First-principles data

## InGaZnO4 in the amorphous phase, O atom (bonded to 4 In; 3.36 Å from the defect) at interstitial H (charge -1; as a hydroxyl; nearest metals Zn at 2.3 Å, In at 2.4 Å, Zn at 2.4 Å, Zn at 2.5 Å and Zn at 2.8 Å)
DFT-r2SCAN results
remark: not checked against measurements; a learned potential made the glass; it may ionize in a larger cell; metals trap two of the electrons, and in HSE06 such forms are almost never as stable as charge +1; includes a lasting rearrangement of the glass; without the cell's charged background, about 0.2 eV higher per unit of positive charge; with the core hole its sign may differ
initial-state oxygen 1s core-electron binding energy minus its mean value in the film without defects: -0.14 eV
initial-state O 1s core-level binding energy shift relative to the same atom in the defect-free structure: 0.22 eV